compound	symmetry	method	result
KCrSnSe₄	Pm	r2SCAN+rVV10	per-atom electron population of the occupied K(3p) states 6.0; occupied K 3p band center relative to the valence band maximum -13.73 eV; per-atom electron population of the occupied Cr(3d) states 4.7; occupied Cr 3d band center relative to the valence band maximum -1.82 eV; per-atom electron population of the occupied Sn(5s) states 1.3; occupied Sn 5s band center relative to the valence band maximum -7.51 eV
SrCaFeSnO₆	F-43m	r2SCAN+U	per-atom electron population of the occupied O(2p) states 5.2; DOS-weighted average of E − E_F over occupied O 2p states -2.63 eV
Tl₂PuI₂Br₄	C2/m	r2SCAN+U	per-atom electron population of the occupied I(5p) states 5.2; occupied I 5p band center relative to the valence band maximum -0.84 eV; per-atom electron population of the occupied Br(4p) states 5.3; occupied Br 4p band center relative to the valence band maximum -1.62 eV
La₃CO₂	Immm	DFT-r2SCAN	per-atom electron population of the occupied La(5d) states 1.6; DOS-weighted average of E − E_F over occupied La 5d states -2.81 eV; per-atom electron population of the occupied La(4f) states 0.2; DOS-weighted average of E − E_F over occupied La 4f states -2.63 eV; per-atom electron population of the occupied C(2p) states 3.1; DOS-weighted average of E − E_F over occupied C 2p states -1.57 eV
NdCoIn₅	P4/mmm	DFT-r2SCAN	per-atom electron population of the occupied Nd(5d) states 2.6; DOS-weighted average of E − E_F over occupied Nd 5d states -2.39 eV; per-atom electron population of the occupied Co(3d) states 8.0; DOS-weighted average of E − E_F over occupied Co 3d states -1.37 eV; per-atom electron population of the occupied In(5s) states 1.1; DOS-weighted average of E − E_F over occupied In 5s states -5.74 eV
MgV₂O₄	P1	r2SCAN+U	per-atom electron population of the occupied V(3d) states 3.1; occupied V 3d band center relative to the valence band maximum -2.68 eV; per-atom electron population of the occupied O(2p) states 5.2; occupied O 2p band center relative to the valence band maximum -4.66 eV
Pd₃AgHg₂	Cmmm	DFT-r2SCAN	per-atom electron population of the occupied Pd(4d) states 9.6; DOS-weighted average of E − E_F over occupied Pd 4d states -2.32 eV; per-atom electron population of the occupied Ag(4d) states 9.9; DOS-weighted average of E − E_F over occupied Ag 4d states -4.37 eV; per-atom electron population of the occupied Hg(5d) states 9.9; DOS-weighted average of E − E_F over occupied Hg 5d states -7.55 eV
Y₂PdCu₃	Fmmm	DFT-r2SCAN	per-atom electron population of the occupied Y(4d) states 2.1; DOS-weighted average of E − E_F over occupied Y 4d states -2.46 eV; per-atom electron population of the occupied Pd(4d) states 9.4; DOS-weighted average of E − E_F over occupied Pd 4d states -3.38 eV; per-atom electron population of the occupied Cu(3d) states 9.7; DOS-weighted average of E − E_F over occupied Cu 3d states -3.14 eV
MgAu8In2	C2/m	DFT-r2SCAN	per-atom electron population of the occupied Au(5d) states 9.7; DOS-weighted average of E − E_F over occupied Au 5d states -4.77 eV; per-atom electron population of the occupied In(5s) states 1.3; DOS-weighted average of E − E_F over occupied In 5s states -6.06 eV; per-atom electron population of the occupied In(5p) states 2.4; DOS-weighted average of E − E_F over occupied In 5p states -4.23 eV
RbTi₂Cl₈	P-1	r2SCAN+U+rVV10	per-atom electron population of the occupied Rb(4p) states 6.0; DOS-weighted average of E − E_F over occupied Rb 4p states -11.36 eV; per-atom electron population of the occupied Ti(3d) states 2.4; per-atom electron population of the occupied Cl(3p) states 5.4; DOS-weighted average of E − E_F over occupied Cl 3p states -4.09 eV
La6NiIr2Pt	R3	DFT-r2SCAN	per-atom electron population of the occupied Ir(5d) states 8.0; DOS-weighted average of E − E_F over occupied Ir 5d states -2.71 eV; per-atom electron population of the occupied Pt(5d) states 8.9; DOS-weighted average of E − E_F over occupied Pt 5d states -3.77 eV
Na2Pb3ZrTe6	C2/m	r2SCAN+rVV10	per-atom electron population of the occupied Pb(6s) states 1.9; occupied Pb 6s band center relative to the valence band maximum -7.87 eV; per-atom electron population of the occupied Pb(6p) states 1.7; per-atom electron population of the occupied Zr(4d) states 2.7; occupied Zr 4d band center relative to the valence band maximum -2.72 eV; per-atom electron population of the occupied Te(5s) states 1.8
HfZrCoSi₂	C2/m	DFT-r2SCAN	per-atom electron population of the occupied Hf(5d) states 3.2; DOS-weighted average of E − E_F over occupied Hf 5d states -2.94 eV; per-atom electron population of the occupied Zr(4d) states 3.2; DOS-weighted average of E − E_F over occupied Zr 4d states -2.09 eV; per-atom electron population of the occupied Co(3d) states 7.9; DOS-weighted average of E − E_F over occupied Co 3d states -2.30 eV
Cu₂F₅	P-1	DFT-r2SCAN	per-atom electron population of the occupied Cu(3d) states 8.9; occupied Cu 3d band center relative to the valence band maximum -3.00 eV; per-atom electron population of the occupied F(2p) states 5.6; occupied F 2p band center relative to the valence band maximum -3.62 eV
Sr₅InGa₄	P4/mmm	DFT-r2SCAN	per-atom electron population of the occupied In(5s) states 1.6; DOS-weighted average of E − E_F over occupied In 5s states -5.16 eV; per-atom electron population of the occupied In(5p) states 2.6; DOS-weighted average of E − E_F over occupied In 5p states -1.28 eV; per-atom electron population of the occupied Ga(4s) states 1.7; DOS-weighted average of E − E_F over occupied Ga 4s states -5.75 eV
La4Pd5Pt2	P2/m	DFT-r2SCAN	per-atom electron population of the occupied Pt(5d) states 9.0; DOS-weighted average of E − E_F over occupied Pt 5d states -3.29 eV
Ni2CuGe4	R-3m	DFT-r2SCAN	per-atom electron population of the occupied Ge(4p) states 2.8; DOS-weighted average of E − E_F over occupied Ge 4p states -4.04 eV
Sc₂GeP	Cmcm	DFT-r2SCAN	per-atom electron population of the occupied Sc(3d) states 1.9; DOS-weighted average of E − E_F over occupied Sc 3d states -2.34 eV; per-atom electron population of the occupied Ge(4s) states 1.4; DOS-weighted average of E − E_F over occupied Ge 4s states -8.91 eV; per-atom electron population of the occupied Ge(4p) states 3.1; DOS-weighted average of E − E_F over occupied Ge 4p states -2.98 eV
La₆RuRhIr₂	R3	DFT-r2SCAN	per-atom electron population of the occupied Rh(4d) states 8.4; DOS-weighted average of E − E_F over occupied Rh 4d states -2.37 eV; per-atom electron population of the occupied Ir(5d) states 8.0; DOS-weighted average of E − E_F over occupied Ir 5d states -2.60 eV
Sn₄Bi	P2₁/c	r2SCAN+rVV10	per-atom electron population of the occupied Sn(5s) states 1.6; DOS-weighted average of E − E_F over occupied Sn 5s states -6.79 eV; per-atom electron population of the occupied Sn(5p) states 2.4; DOS-weighted average of E − E_F over occupied Sn 5p states -3.26 eV; per-atom electron population of the occupied Bi(6s) states 1.8; DOS-weighted average of E − E_F over occupied Bi 6s states -10.86 eV
Cr3Pd12Au	P4/mmm	DFT-r2SCAN	per-atom electron population of the occupied Cr(3d) states 4.8; DOS-weighted average of E − E_F over occupied Cr 3d states -1.87 eV; per-atom electron population of the occupied Pd(4d) states 9.3; DOS-weighted average of E − E_F over occupied Pd 4d states -2.69 eV; per-atom electron population of the occupied Au(5d) states 9.7; DOS-weighted average of E − E_F over occupied Au 5d states -4.07 eV
Y₅Ag₂Bi	I4/mcm	DFT-r2SCAN	per-atom electron population of the occupied Bi(6p) states 3.8; DOS-weighted average of E − E_F over occupied Bi 6p states -2.98 eV
PtTe₄Cl	C2/m	r2SCAN+rVV10	per-atom electron population of the occupied Pt(5d) states 8.8; occupied Pt 5d band center relative to the valence band maximum -3.68 eV; per-atom electron population of the occupied Te(5s) states 1.9; occupied Te 5s band center relative to the valence band maximum -11.50 eV; per-atom electron population of the occupied Te(5p) states 3.9; occupied Te 5p band center relative to the valence band maximum -3.41 eV
Rh₅Zn	P4/mmm	DFT-r2SCAN	per-atom electron population of the occupied Rh(4d) states 8.2; DOS-weighted average of E − E_F over occupied Rh 4d states -2.95 eV; per-atom electron population of the occupied Zn(3d) states 10; DOS-weighted average of E − E_F over occupied Zn 3d states -7.19 eV